Simulation summary

ZrS2, two-dimensional (2D) nanosheet, lattice fixed to that of SnS2 by HSE06 → E_vac − E_VBM 7.07 eV
SnPtSe4, sheet by PBE → CBM depth below vacuum 4.58 eV
TiCSi2O8 in P3 by MACE-MPA-0+D3(BJ) (machine-learned potential) → volume 15.0 Å³/atom
In2AlP2As in Imm2 by LDA (VWN) → computed energy gap 0.86 eV
CrSi2 in P6422, +2.4% uniaxial strain along [0001] by revPBE → computed Eg^dir 0.631 eV; vs experiment: unstrained CrSi2 (P6222): smallest direct gap 0.67 eV (optical absorption)
cubic GaSb by PET-OMAD-S (machine-learned potential) → isotropic shear modulus μ (Hill approximation) 26.07 GPa, Young's modulus (Voigt–Reuss–Hill average) 66.22 GPa, total energy per atom referenced to the wurtzite (B4) structure -3.36 meV per atom; vs experiment: shear modulus 35.4 GPa (zincblende, isotropic polycrystal average), Young's modulus 76 GPa (cubic, 298 K)
Rb2TiF6 in P-3m1 by GW (G₀W₀@PBE) → computed Eg^dir 8.846 eV
InAlSb2 in P-4m2, lattice fixed to that of GaAlSb2 by PET-OMat-S (machine-learned potential) → bulk modulus K 66 GPa
SiGe in C2/c, at 1 gigapascals by GFN1-xTB (tight binding) (remark: doubtful: the gap is so narrow that the bands may be inverted) → CBM effective mass 0.31 m₀
Ga5AlP3As3 in Cm, -1% uniaxial deformation along [100] by PET-OMat-S (machine-learned potential) → strain energy per atom 0.577 meV per atom, uniaxial normal stress (compression negative) -0.820 GPa
YGaN2 in R-3m by PET-MAD-S 1.6 (machine-learned potential) → C44 70.80 GPa, Poisson's ratio (Hill) 0.353, polycrystalline longitudinal sound velocity 6.381 km/s, transverse wave speed cT in a polycrystalline solid 3.042 km/s, elastic-constant Debye temperature TD 445.8 K
HfNbCN in P3m1 by PET-OMAD-S (machine-learned potential) → lowest ω_opt(Γ) (< 0 if imaginary) 155.8 cm-1